First-principles data

Calculations on GaNiV in #194 with GGA-PBEsol yield a density of states within about 0.2 eV of the Fermi level of 1.018 states/eV per atom.
With r²SCAN+D3(BJ), we obtain for Vac_Br^× in PH4Br (phosphonium bromide) in #129 (48-atom supercell, referenced to the pure elements) a defect formation energy of 4.21 eV.